Formula, System, Functional, Remark, "E_seg at the most stable site (reference: most stable site in bulk Al, negative = bound) [eV]"
Ti solute at the fcc Al Σ5 (001) twist boundary, boundary loaded with 1.25 solute atoms per nm², DFT (PBEsol), the same calculation in r2SCAN missed its lab check, -0.23